Computed values

polar o-phase (Pca21) Hf0.5Zr0.5O2 (010) film with 6 layers of metal ions and vacuum on both sides, polar axis c, Hf and Zr in alternate planes, with 2 × (O added as a peroxide) on each face per 27 Å² cell; r2SCAN+rVV10 (remark: not checked against measurements); average bond length of 4-fold coordinated O at the surface with the lower vacuum level 2.18 angstrom; avg. O Bader charge (bound to 4 cations, lower-E_vac face) -1.30 e; mean bond length of peroxide O bound to 2 cations (at the face with the lower vacuum level) 2.33 Å; mean Bader charge of peroxide O bound to 2 cations (at the face with the lower vacuum level) -0.69 e